First-principles data

crystal, case, functional, remark, result
"otherwise clean Si(001)-2×1, with its top three layers of Ge", "reaction Cl* + H* → HCl(g) (recombinative desorption) at the two atoms of one dimer (Ge-Cl and Ge-H), 2.36 nm² cell", r2SCAN+rVV10, -, ZPE contribution to the activation energy -0.08 eV
unpassivated GaP(110) surface, "etch step (*F)(*PF)GaF2 → the surface without it + GaF3(g) (GaF3 leaving; once the site has reacted with 3 F2), 1.25 nm² cell", r2SCAN+rVV10, it's only for a move to another site; the saddle may be that of another motion, zero-point-energy contribution to the activation barrier -0.02 eV
otherwise clean Ge(001)-2×1, "reaction SiH2Cl* → SiHCl* + H* (decomposition of an adsorbed fragment; the group's H moves to a surface Ge atom that is bonded to its site, and its Si atom bonds to a surface Ge atom that is bonded to its site) at neighbouring atoms of two dimers in one row (Ge-SiH2Cl and Ge-Cl), 2.56 nm² cell", r2SCAN+rVV10, the reference surface relaxed to a lower form, ZPE contribution to the activation energy -0.07 eV
β-Si3N4(0001) surface with 6.0 NH2/nm² and 6.0 NH/nm², "reaction N-SiH2(SiH3)* + NH3 → N-SiH2(NH2)* + SiH4 (co-reactant's ligand exchange; following N-H* + Si3H8 → N-SiH2(SiH3)* + SiH4; the grafted Si is bonded to one NH of the surface), 1.50 nm² cell", r2SCAN+rVV10, -, "ΔZPE (adsorbed reactants → transition state) -0.03 eV; zero-point energy correction to the transition-state energy relative to the separated reactants 0.07 eV; ZPE(adsorbed pre-reaction complex) − ZPE(separated reactants) 0.10 eV; zero-point vibrational energy (ZPVE) correction to the energy of reaction, from separated reactants to separated products -0.02 eV"
β-Ga2O3(010) fluorinated to 2.9 terminal F and 8.7 bridging F per nm², "etch step *GaF3 + HCl(g) → *GaF3-Cl + H (on 1 O), where Cl is shared with Ga (HCl splitting its H-Cl bond), 1.37 nm² cell", r2SCAN+rVV10, "the surface is metastable, as it has a lower form", ZPE correction to E_a (adsorbed state → TS) -0.05 eV; ZPE correction to the transition-state energy relative to the separated reactants 0.01 eV; zero-point energy term in the adsorption energy of the pre-reaction complex 0.06 eV
hydrogen-passivated Si(100)-2×1 surface with one H bonded to each dimer Si atom, "reaction Si-H* + Ge(OEt)4 → Si-Ge(OEt)3* + EtOH (ligand exchange on a hydrogen-ended surface), 1.18 nm² cell", r2SCAN+rVV10, crowded by its periodic images, ΔZPE (adsorbed reactants → transition state) -0.01 eV; zero-point energy correction to the transition-state energy relative to the separated reactants -0.01 eV
amorphous AlF3, "ligand transfer F* + BCl3 → Cl* + BFCl2, which hands Cl to a top Al atom (originally bonded to 5 F), 1.39 nm² cell", r2SCAN+rVV10, one site of one small amorphous model, "ΔZPE of activation from the adsorbed state -0.01 eV; zero-point energy correction to the transition-state energy, relative to the separated reactants 0.01 eV; zero-point energy change upon adsorption prior to reaction 0.02 eV; change in zero-point energy from the separated reactants to the separated products 0.01 eV"
unpassivated NiO(100) surface, "etch step SF6(g) → 2 F (each on 1 Ni) + SF4 (on 1 Ni), where the SF4 is held only through its F, with no bond from its S to the surface (SF6 breaking its S-F bond), 1.38 nm² cell", r2SCAN+rVV10, a structure isn't fully relaxed; no Hubbard U, "ΔZPE of activation from the adsorbed state -0.15 eV; zero-point energy correction to the transition-state energy, relative to the separated reactants -0.14 eV"
hydroxyl-terminated hexagonal La2O3(0001) with a surface OH density of 10.0 nm⁻², "reaction O-H* + O-AlMe(OiPr)* → (O)2Al(OiPr)* + CH4 (later ligand exchange; following O-H* + AlMe2(OiPr) → O-AlMe(OiPr)* + CH4; the grafted Al is bonded to one O and one OH of the surface), 1.20 nm² cell", r2SCAN+rVV10, -, ZPE contribution to the activation energy -0.11 eV
bare W(110) surface, "etch step CH3F(g) → CH3 (on 3 W) + F (on 1 W) (CH3F breaking its C-F bond), 1.13 nm² cell", r2SCAN+rVV10, -, "ΔZPE of activation from the adsorbed state -0.13 eV; zero-point energy correction to the transition-state energy, relative to the separated reactants -0.09 eV; zero-point energy change upon adsorption prior to reaction 0.04 eV; difference in zero-point vibrational energy between the product and the separated reactants -0.10 eV"
α-cristobalite SiO2(101) with 4.9 single silanols per nm², "reaction O-Co(EtCp)* + H2O → O-Co(OH)* + EtCpH (co-reactant's ligand exchange; following O-H* + Co(EtCp)2 → O-Co(EtCp)* + EtCpH; the grafted Co is bonded to one O and one OH of the surface), 1.63 nm² cell", r2SCAN+rVV10, its electronic state is in doubt, "zero-point vibrational energy (ZPVE) correction to the barrier height, measured from the adsorbed state -0.19 eV; ZPE shift of the initial-state adsorption energy (before reaction) 0.15 eV"